Simulation summary

surface reaction Pt(C2H5)F5(ads) + H(ads) → PtF5(ads) + C2H6(ads) on Pt(111) by rev-vdW-DF2 (remark: this method missed its lab check; only an estimate, as no saddle converged) → ETS − EIS, with the reactants adsorbed separately as the initial state 1.79 eV
loss of one H atom from adsorbed CH3CH2OH to the Ru(0001) surface, leaving CH2CH2OH* and H*, at a PF3 precoverage of 2.9 per nm², 1.02 nm² cell by r²SCAN+rVV10//rev-vdW-DF2 (remark: the same calculation in rev-vdW-DF2 missed its lab check on clean surfaces' barriers) → forward activation barrier from the adsorbed reactant 0.58 eV, reverse activation energy relative to the separately adsorbed products 0.84 eV, ΔΔE_TS (covered − clean, each vs. gas phase) -0.16 eV
α-quartz silicon dioxide, Hf_{Si}–Sn_{Si}, charge +1, spin 1/2, about C1 symmetry, nucleus: O with 1 Sn at 2.01 Å and 1 Hf at 2.28 Å, with the most spin by r²SCAN on HSE06 geometries → ¹⁷O CQ -12.9 MHz, site spin magnetisation (Voronoi-cell integration) 0.875 electrons
β-Si3N4(0001) with 6.0 OH and 6.0 NH per nm², after adsorbing 4.0 HCl per nm², 1.50 nm² cell by r²SCAN+rVV10 (remark: a rebuilt layer, which a real surface needn't reach; the starting surface has a lower form) → mean QTAIM (Bader) atomic charge in the starting surface, surface N subsequently bonded to 1 added H -2.27 e, mean Bader charge of surface N bonded to 1 added H, after modification -1.97 e, initial mean bond distance to back-bonded Si neighbors, intact bonds, for surface N that takes up 1 added H 1.717 Å, mean N–Si back-bond length after modification, intact back bonds of surface N bonded to 1 added H 1.788 Å
CF4* dissociation to CF3* + F* at the (0001) surface of cobalt by RPBE//rev-vdW-DF2 (remark: not checked against measurements) → reaction energy at infinite separation of the adsorbed species 0.13 eV
Sr-doped polar orthorhombic HfO2 (Pca2₁) with Sr on 6.25% of cation sites and charge-compensating vacancies on 3.12% of O sites, (001) film at +2% biaxial strain, one quasi-random Hf30Sr2O62 cell, uniform polarization reversal with oxygen crossing the cation planes, through Pbcm by HSE06 on r²SCAN+rVV10 geometries (remark: not checked against measurements) → ferroelectric switching energy barrier 174.8 meV per formula unit
Si(100)-(2×1), with one Cl on each dimer atom, etch step F(g) → F (on its neighbour Si), with the surface's Si-Si (the named bond) parted (the first reaction of F• near the Si-Si dimer bond of (*Si)2(*SiCl)SiCl), 1.18 nm² cell by HSE06-D3(BJ)//r²SCAN+rVV10 (remark: this method missed its lab check on barriers; a barrierless path may exist; a lower path may exist; another bond may react more easily; its electronic state is in doubt; semilocal DFT tends to lower or remove radicals' barriers; the etchant has already bound at the start; the saddle may be that of another motion) → forward activation barrier from an intermediate state 0.47 eV, TS energy relative to separated reactants -1.89 eV, effective barrier, defined as the largest rise from any state to a later state 0.47 eV
Zn/Sn co-substituted wurtzite GaN with cation-site fractions of 16.7% Zn and 16.7% Sn, stress-free, one quasi-random Ga32Zn8Sn8N48 cell, uniform polarization reversal through the layered hexagonal structure by r²SCAN+rVV10 (remark: this method missed its lab check; real films switch at far lower fields) → forward-switching intrinsic Ec, from the steepest gradient of the energy–polarization path 32.4 MV/cm, intrinsic coercive field from max. dE/dP along the path, backward switching 32.1 MV/cm
the aqueous cleavage of the Si-N bond of SiF3-N(CH3)2 (a cluster model of SiCN) by HF with H3O⁺, 3 further explicit waters, etchant at 1 mol/L, its parts already together, associative path by ωB97M-V/C-PCM//B3LYP-D4 (remark: this method missed its lab check) → ΔG of the product complex vs. separated reactants (25 °C) -115.9 kJ/mol
amorphous Ga-Zn-O with Ga:Zn = 2:1, O atom (bonded to 1 Ga and 2 Zn; 2.93 Å from the defect) at an O vacancy (charge 0; the missing O was bonded to 3 Ga; nearest metals Ga at 1.4 Å, Ga at 1.6 Å, Ga at 2.0 Å, Zn at 3.4 Å and Ga at 3.5 Å) by LAK on r²SCAN geometries (remark: such values missed their lab check; a learned potential made the glass) → C_Q(¹⁷O) 4.44 MHz
Re diffusion along the Σ11 (113)[1-10] symmetric tilt grain boundary in fcc Ir by r2SCAN (remark: this method missed its lab check) → total activation energy for diffusion along [1-10] 3.08 eV, total activation energy for diffusion along [33-2] 4.62 eV
Mn diffusion along the Σ7 (111) twist grain boundary in fcc Cu by PBEsol (remark: the same calculation in r2SCAN missed its lab check) → total activation energy for diffusion along [3-2-1] 1.54 eV, total activation energy for diffusion along [14-5] 1.54 eV, minimum activation energy over directions, referenced to bulk diffusion -0.48 eV, Qgb,min − Q_bulk + E_seg -0.50 eV
aqueous-phase hydrolysis of the Zr-O linkage by water in the Zr(OH)3-OZr(OH)3 cluster representing ZrO2, 3 further explicit waters, in pure water, hydrolysis by ωB97M-V/SMD//B3LYP-D4 (remark: this method missed its lab check; includes the metal's uptake of water; the metal may hold too few waters; forms with a further bridge, which can be much lower, were left out) → free energy of the pre-reaction complex with respect to the isolated reactants at 25 °C -88.5 kJ/mol, Gibbs energy of activation Δ‡G from separated reactants (zirconium–oxygen bond cleavage, T = 25 °C) -35.6 kJ/mol, ΔG of the product complex vs. separated reactants (25 °C) -45.8 kJ/mol
dissociation of adsorbed AlH(CH3)2 into adsorbed Al(CH3)2 and H on CH3-precovered Al/Co-terminated CoAl(110) (6.6 CH3/nm²), 0.91 nm² cell by harmonic transition-state theory on rev-vdW-DF2 (remark: this method missed its lab check on clean surfaces' barriers) → log10(sr) at 300 °C, with sr the reactive sticking coefficient without blocking by the layer 0.0
an O vacancy with added S near the interface of amorphous HfO2 on amorphous In2O3, 0.6 Å into the amorphous In2O3 from interface 1 by TASK (remark: one site in one model; shallow levels aren't counted; the passivant doesn't stay bonded at the defect; includes a wider rearrangement of the stack; a more oxidized form may be more stable) → lowest-formation-energy charge state with the Fermi level at the valence band edge of amorphous In2O3 6 e
OH/H-terminated Si0.5Ge0.5(100) (OH on Si and H on Ge of each dimer, alternating sides along the row), surface Ge atom (bonded to H, Si and Ge, and to C of the adsorbate; 1.4 Å below the adsorbate-free surface's top heavy atom) beside reacted hexafluoroacetylacetone (enol) (inserted into a surface Ge-Si bond), coverage 0.82 per nm² by HSE06 ΔSCF on r²SCAN+rVV10 geometries (remark: its lab check passed, but had no case like this; one random arrangement of the alloy; a 3p hole stands in for the 3d one; other products may be lower) → Ge 3d5/2 core-level binding energy (CLBE, from the surface's pre-adsorption vacuum level, aligned to one measured peak) 34.13 eV, Ge 3d5/2 relative binding energy (substrate line set to zero) 0.70 eV